Hf2WS3Te3 in Cm, monoclinic; rev-vdW-DF2; cell volume per atom 23.7 Å3/atom